Calculated properties

Calculations on the In_{Hf}-Ba_{Hf} complex in monoclinic HfO2 (No. 14) with PBE0 (remark: the host may rearrange around Ba_Hf–In_Hf(0); the host may rearrange around Ba_Hf–In_Hf(-1)) yield an acceptor ionization energy (0/-) of 1.21 eV.